Crystal & System & Functional & Remark & O 1s XPS binding energy shift (initial-state approximation) referenced to the mean of all O sites in the defect-free film [eV] & Initial-state O 1s core-level shift (CLS) from the same atom's binding energy in the pristine structure [eV] \\
\hline
amorphous In-Ga-Zn oxide (In:Ga:Zn = 1:1:4) & O atom (bonded to 1 Ga and 2 Zn; 3.29 Å from the defect) at an O vacancy holding one H (charge +1; as H on metal; the missing O was bonded to 1 Ga and 2 Zn; nearest metals Zn at 1.9 Å, Ga at 1.9 Å, Zn at 2.3 Å, Zn at 3.5 Å and In at 3.6 Å) & r²SCAN & not checked against measurements; a learned potential made the glass; without the cell's charged background, about 0.2 eV higher per unit of positive charge; with the core hole its sign may differ & -0.19 & 0.15 \\
melt-quenched amorphous InGaZnO$_{4}$ (quench rate 270 K/ps) & O atom (bonded to 1 In, 1 Ga and 1 Zn; 3.64 Å from the defect) at an O vacancy (charge 0; the missing O was bonded to 2 In and 1 Zn; nearest metals Zn at 1.7 Å, In at 1.9 Å, In at 2.4 Å, Zn at 2.9 Å and Zn at 3.1 Å) & r²SCAN & not checked against measurements; a learned potential made the glass; with the core hole its sign may differ & -0.49 & -0.18 \\
amorphous phase of In-Ga-Zn-O with 3:1:1 cation stoichiometry & O atom (bonded to 2 In, 1 Ga and 1 Zn; 3.39 Å from the defect) at an O vacancy (charge 0; the missing O was bonded to 3 In; nearest metals In at 1.9 Å, In at 1.9 Å, In at 2.0 Å, Ga at 3.5 Å and In at 3.8 Å) & r²SCAN & not checked against measurements; a learned potential made the glass; with the core hole its sign may differ & 0.38 & -0.05 \\
gallium zinc oxide (amorphous, 1 Ga per 1 Zn) & O atom (bonded to 4 Zn; 2.87 Å from the defect) at an O vacancy holding two H (charge 0; as two H on metals; the missing O was bonded to 2 Ga and 2 Zn; nearest metals Ga at 1.9 Å, Zn at 2.3 Å, Zn at 2.7 Å, Zn at 3.0 Å and Ga at 3.0 Å) & r²SCAN & not checked against measurements; a learned potential made the glass; with the core hole its sign may differ & 0.14 & 0.02 \\
amorphous In-Ga-Zn oxide (In:Ga:Zn = 2:1:1) & O atom (bonded to 2 In, 1 Ga and 1 Zn; 2.68 Å from the defect) at interstitial H (charge -1; as H on metal; nearest metals Ga at 1.8 Å, In at 2.1 Å, Zn at 2.6 Å, Zn at 2.7 Å and In at 3.0 Å) & r²SCAN & not checked against measurements; a learned potential made the glass; usually not the lowest form at this charge; without the cell's charged background, about 0.2 eV higher per unit of positive charge; with the core hole its sign may differ & 0.27 & -0.15 \\
indium gallium oxide (amorphous, 1 In per 2 Ga) & O atom (bonded to 2 In and 2 Ga; 2.51 Å from the defect) at an O vacancy (charge 0; the missing O was bonded to 1 In and 2 Ga; nearest metals Ga at 1.6 Å, Ga at 1.7 Å, In at 2.2 Å, In at 3.3 Å and Ga at 3.5 Å) & r²SCAN & not checked against measurements; a learned potential made the glass; with the core hole its sign may differ & 0.20 & 0.18 \\
amorphous phase of In-Ga-Zn-O with 5:1:3 cation stoichiometry & O atom (bonded to 1 In, 1 Ga and 2 Zn; 3.51 Å from the defect) at an O vacancy (charge +2; the missing O was bonded to 1 Ga and 2 Zn; nearest metals Zn at 2.4 Å, Zn at 2.5 Å, Ga at 2.7 Å, In at 2.9 Å and Ga at 3.4 Å) & r²SCAN & not checked against measurements; a learned potential made the glass; without the cell's charged background, about 0.2 eV higher per unit of positive charge; with the core hole its sign may differ & 0.46 & 0.06 \\
amorphous phase of In-Ga-Zn-O with 1:3:2 cation stoichiometry & O atom (bonded to 1 In, 1 Ga and 2 Zn; 2.96 Å from the defect) at an O vacancy holding two H (charge +2; as one H on metal and a hydroxyl; the missing O was bonded to 2 Ga and 1 Zn; nearest metals Ga at 1.7 Å, Zn at 1.9 Å, Ga at 2.5 Å, Ga at 3.1 Å and In at 3.5 Å) & r²SCAN & not checked against measurements; a learned potential made the glass; without the cell's charged background, about 0.2 eV higher per unit of positive charge; with the core hole its sign may differ & 0.58 & -0.02 \\
amorphous phase of In-Ga-Zn-O with 1:2:1 cation stoichiometry & O atom (bonded to 1 In, 2 Ga and 1 Zn; 2.88 Å from the defect) at interstitial H (charge -1; as H on metal; nearest metals Ga at 1.5 Å, Ga at 2.7 Å, In at 2.8 Å, Ga at 3.0 Å and Ga at 3.0 Å) & r²SCAN & not checked against measurements; a learned potential made the glass; usually not the lowest form at this charge; includes a lasting rearrangement of the glass; without the cell's charged background, about 0.2 eV higher per unit of positive charge; with the core hole its sign may differ & -0.10 & -0.10 \\
amorphous phase of In-Ga-Zn-O with 3:1:2 cation stoichiometry & O atom (neighbours Zn at 1.89 Å (which has 4 O), Zn at 1.99 Å (5 O), In at 2.15 Å (5 O), In at 2.39 Å (4 O); 3.57 Å from the defect) at an O vacancy (charge 0; the missing O was bonded to 2 In and 1 Ga; nearest metals In at 1.7 Å, In at 1.9 Å, Ga at 2.3 Å, In at 3.3 Å and In at 3.7 Å) & r²SCAN & not checked against measurements; a learned potential made the glass; it may ionize in a larger cell; with the core hole its sign may differ & -0.33 & -0.24 \\
amorphous phase of In-Ga-Zn-O with 10:1:1 cation stoichiometry & O atom (bonded to 3 In and 1 Ga; 3.28 Å from the defect) at an O vacancy (charge 0; the missing O was bonded to 3 In; nearest metals In at 1.8 Å, In at 1.8 Å, In at 3.0 Å, In at 3.2 Å and In at 3.5 Å) & r²SCAN & not checked against measurements; a learned potential made the glass; with the core hole its sign may differ & 0.25 & -0.06 \\
indium gallium oxide (amorphous, 1 In per 5 Ga) & O atom (bonded to 3 Ga; 2.90 Å from the defect) at an O vacancy (charge +2; the missing O was bonded to 1 In and 2 Ga; nearest metals Ga at 2.0 Å, In at 2.4 Å, Ga at 2.5 Å, Ga at 3.4 Å and Ga at 3.7 Å) & r²SCAN & not checked against measurements; a learned potential made the glass; the structure isn't a minimum in HSE06; includes a lasting rearrangement of the glass; without the cell's charged background, about 0.2 eV higher per unit of positive charge; with the core hole its sign may differ & -0.01 & 0.23 \\
amorphous phase of In-Ga-Zn-O with 4:2:3 cation stoichiometry & O atom (bonded to 3 In and 1 Zn; 2.76 Å from the defect) at interstitial H (charge -1; as a hydroxyl; nearest metals Zn at 2.5 Å, In at 2.5 Å, In at 2.5 Å, In at 2.7 Å and Zn at 2.9 Å) & r²SCAN & not checked against measurements; a learned potential made the glass; it may ionize in a larger cell; metals trap two of the electrons, and in HSE06 such forms are almost never as stable as charge +1; without the cell's charged background, about 0.2 eV higher per unit of positive charge; with the core hole its sign may differ & -0.33 & -0.10 \\
indium zinc oxide (amorphous, 1 In per 1 Zn) & O atom (bonded to 1 In and 3 Zn; 1.80 Å from the defect) at interstitial H (charge -1; as a hydroxyl; nearest metals Zn at 2.2 Å, Zn at 2.4 Å, In at 2.6 Å, In at 2.6 Å and In at 2.7 Å) & r²SCAN & not checked against measurements; a learned potential made the glass; metals trap two of the electrons, and in HSE06 such forms are almost never as stable as charge +1; includes a lasting rearrangement of the glass; without the cell's charged background, about 0.2 eV higher per unit of positive charge; with the core hole its sign may differ & -0.22 & -0.13 \\
amorphous phase of In-Ga-Zn-O with 2:1:2 cation stoichiometry & O atom (bonded to 2 Ga and 1 Zn; 3.67 Å from the defect) at an O vacancy (charge 0; the missing O was bonded to 1 In, 1 Ga and 1 Zn; nearest metals Ga at 1.6 Å, Zn at 1.6 Å, In at 2.0 Å, In at 3.5 Å and Ga at 3.6 Å) & r²SCAN & not checked against measurements; a learned potential made the glass; with the core hole its sign may differ & 0.12 & -0.05 \\
amorphous phase of In-Ga-Zn-O with 2:2:1 cation stoichiometry & O atom (bonded to 2 Ga and 2 Zn; 3.89 Å from the defect) at interstitial H (charge +1; as a hydroxyl; nearest metals Ga at 2.3 Å, Ga at 2.5 Å, Zn at 2.6 Å, In at 2.7 Å and Zn at 3.2 Å) & r²SCAN & not checked against measurements; a learned potential made the glass; without the cell's charged background, about 0.2 eV higher per unit of positive charge; with the core hole its sign may differ & 0.30 & 0.15 \\
Ga$_{2}$O$_{3}$ in the amorphous state & O atom (bonded to 3 Ga; 3.31 Å from the defect) at an O vacancy holding one H (charge +1; as H on metal; the missing O was bonded to 3 Ga; nearest metals Ga at 1.8 Å, Ga at 2.0 Å, Ga at 2.9 Å, Ga at 3.0 Å and Ga at 3.4 Å) & r²SCAN & not checked against measurements; a learned potential made the glass; without the cell's charged background, about 0.2 eV higher per unit of positive charge; with the core hole its sign may differ & 0.48 & -0.27 \\
In$_{2}$O$_{3}$ in the amorphous state & O atom (bonded to 4 In; 3.18 Å from the defect) at interstitial H (charge -1; as H on metal; nearest metals In at 1.8 Å, In at 2.0 Å, In at 3.1 Å, In at 3.4 Å and In at 3.4 Å) & r²SCAN & not checked against measurements; a learned potential made the glass; usually not the lowest form at this charge; includes a lasting rearrangement of the glass; without the cell's charged background, about 0.2 eV higher per unit of positive charge; with the core hole its sign may differ & 0.09 & -0.19 \\
amorphous In-Ga-Zn oxide (In:Ga:Zn = 1:1:2) & O atom (bonded to 2 In and 2 Zn; 3.06 Å from the defect) at interstitial H (charge -1; as H on metal; nearest metals Zn at 1.7 Å, Zn at 1.7 Å, Zn at 2.7 Å, In at 2.9 Å and Zn at 3.0 Å) & r²SCAN & not checked against measurements; a learned potential made the glass; usually not the lowest form at this charge; without the cell's charged background, about 0.2 eV higher per unit of positive charge; with the core hole its sign may differ & 0.49 & -0.01 \\
amorphous In-Ga-Zn oxide (In:Ga:Zn = 3:2:1) & O atom (bonded to 3 In and 1 Ga; 3.17 Å from the defect) at interstitial H (charge +1; as a hydroxyl; nearest metals Ga at 2.4 Å, Ga at 2.7 Å, In at 2.8 Å, Ga at 3.1 Å and Ga at 3.4 Å) & r²SCAN & not checked against measurements; a learned potential made the glass; without the cell's charged background, about 0.2 eV higher per unit of positive charge; with the core hole its sign may differ & 0.55 & 0.24 \\
indium zinc oxide (amorphous, 5 In per 1 Zn) & O atom (neighbours In at 2.09 Å (which has 4 O), In at 2.13 Å (4 O), In at 2.26 Å (6 O), In at 2.34 Å (6 O); 2.61 Å from the defect) at an O vacancy (charge +2; the missing O was bonded to 3 In and 1 Zn; nearest metals Zn at 2.5 Å, In at 2.6 Å, In at 2.7 Å, In at 2.7 Å and In at 3.0 Å) & r²SCAN & not checked against measurements; a learned potential made the glass; without the cell's charged background, about 0.2 eV higher per unit of positive charge; with the core hole its sign may differ & 0.88 & 0.67 \\
amorphous phase of In-Ga-Zn-O with 2:3:1 cation stoichiometry & O atom (bonded to 1 In and 2 Ga; 2.95 Å from the defect) at interstitial H (charge -1; as a hydroxyl; nearest metals Zn at 2.5 Å, Ga at 2.6 Å, In at 2.8 Å, In at 2.9 Å and In at 3.0 Å) & r²SCAN & not checked against measurements; a learned potential made the glass; metals trap two of the electrons, and in HSE06 such forms are almost never as stable as charge +1; includes a lasting rearrangement of the glass; without the cell's charged background, about 0.2 eV higher per unit of positive charge; with the core hole its sign may differ & -0.10 & -0.16 \\
indium gallium oxide (amorphous, 1 In per 1 Ga) & O atom (bonded to 2 In and 2 Ga; 3.34 Å from the defect) at an O vacancy (charge +2; the missing O was bonded to 1 In and 2 Ga; nearest metals Ga at 2.3 Å, Ga at 2.3 Å, Ga at 2.6 Å, Ga at 2.8 Å and In at 3.1 Å) & r²SCAN & not checked against measurements; a learned potential made the glass; without the cell's charged background, about 0.2 eV higher per unit of positive charge; with the core hole its sign may differ & 0.47 & 0.15 \\
amorphous phase of In-Ga-Zn-O with 2:1:3 cation stoichiometry & O atom (bonded to 3 Zn; 3.28 Å from the defect) at an O vacancy holding two H (charge 0; as two H on metals; the missing O was bonded to 1 In, 1 Ga and 2 Zn; nearest metals Ga at 1.9 Å, Zn at 2.1 Å, Zn at 2.1 Å, In at 2.4 Å and Zn at 3.3 Å) & r²SCAN & not checked against measurements; a learned potential made the glass; with the core hole its sign may differ & -0.16 & -0.01 \\